r2SCAN+rVV10 predicts that a top Al atom (originally bonded to 5 F) carrying 1 OiPr (the surface has 1 F fewer) on five-coordinate site of α-AlF₃(011̄2) (A = 1.92 nm² per surface cell) has a Bader charge of the Al atom of 2.64 e, a total Bader charge of the ligands of -0.80 e, an outward displacement of the Al atom of 0.10 Å, a length of the Al atom's shortest bond to the surface of 1.76 Å and a number of the Al atom's remaining bonds to the surface of 4.